Computed values

We ran SG4 on CGe10Sn5 [P3m1] and found that its volume is 24.7 Å3/atom.